Computed values

* ordered NaMo₃Se₁.₅S₁.₅ in P-3: r²SCAN+rVV10 density 5.72 g/cm³, energy above competing phases 12 meV/atom, cohesive energy 4.76 eV/atom
* K₂Ra₂BaO₄ in Cm: r²SCAN shear modulus 18 GPa, Young's modulus 46 GPa